Calculated properties

With r2SCAN, we obtain for Sb at the Sn position (Sb_Sn) in ordered Sn0.5Ge0.5 (space group #166) (1 in 14) (remark: doubtful: it includes the strain energy of another functional's geometry) a substitution energy of 0.11 eV.

Calculations on I at the Te position (I_Te) (next to 4 Cd and 2 Mn) in CdMnTe2 (space group #65) (1 in 16) with PBE yield a substitution energy of -0.46 eV.